organosilicate glass (SiCOH) with two methyl groups to three Si (modelled as Si27C18O45H54), reaction Si-O + H2 → Si-H + H-O of one molecule with one Si-O bond, at one 1.63 Å bond picked for a low product, with the attacked Si bonded to 3 O and 1 C, and the leaving O to 2 Si at an angle of 140° to the bond, at the transition state by r2SCAN+rVV10 (remark: the glass is a bond-switching model) → imaginary frequency ω_i of the unstable mode in an otherwise rigid glass 903 cm⁻¹, distance of the departing oxygen atom from the attacked silicon atom 1.87 Å, internuclear distance r between the target silicon and the molecule's hydrogen atom that attacks it 1.71 Å, H···H distance (attacking atom of the molecule to transferred atom) 1.19 Å, distance d(O–H) between the leaving and transferred atoms 1.09 Å
borophosphosilicate glass with a 3:2:14 molar ratio of boron to phosphorus to silicon (model composition Si₂₈B₆P₄O₇₅), reaction P-O + H2O → P-OH + H-O of one molecule with one P-O bond, at one 1.56 Å bond picked as typical, with the attacked P bonded to 4 O, and the leaving O to 1 P and 1 Si at an angle of 147° to the bond, at the transition state by r2SCAN+rVV10 (remark: the glass is a bond-switching model; other bonds change too; the highest of 2 saddles; the H passes by way of another atom; a higher saddle may lie on the way) → imaginary frequency ω_i of the unstable mode in an otherwise rigid glass 635 cm⁻¹, distance of the departing oxygen atom from the attacked phosphorus atom 1.55 Å, d(P–O) between the attacked atom and the O from the molecule 2.13 Å, distance d(O–H) between the molecule's O and the H being transferred 1.39 Å, distance d(O–H) between the leaving and transferred atoms 2.70 Å